Cd$_6$S$_3$Se$_2$Te in P$\bar{4}$m2, no. 115; LDA; V/N: 27 Å3/atom
HfAuAl in F-43m; DD-r2SCANH; calculated E$_g$: 1.0 eV
wurtzite BeO in P6$_3$mc, no. 186, ε$_{biax}$ = -1.5% in the (11$\bar{2}$0) plane; LDA; elastic strain energy: 5.113 meV atom⁻¹; half-trace of the in-plane stress tensor (compression negative): -7.871 GPa
ScAgSe$_2$ (scandium silver selenide) in R3m, no. 160; MS-B86bl; V/N: 24 Å3/atom